Simulation summary

Crystal  Space group  Functional  Remark  ΔE_mix vs. Fm-3m LiCl and Fm-3m NaCl [meV atom⁻¹]
NaLiCl2  P4/mmm, No. 123  BLYP  doubtful: it includes the strain energy of another functional's geometry  31.34